BaPt₄Cd (F-43m) (+2% biaxial strain in the (001) plane) was studied in r2SCAN, where its average volume per atom equals 19.9 Å³/atom. ZrSnO₄ (I4₁md) was studied in LDA, where its average volume per atom equals 12.3 Å³/atom. Within PET-OMAD-S+D3(BJ) (machine-learned potential), MgCd₃Te₄ (P3m1) is found to have an average volume per atom of 32.7 Å³/atom. Within PBEsol, RbLiZnF₆ (P312) (+0.75% uniaxial strain along [0001]) is found to have an average volume per atom of 15.5 Å³/atom.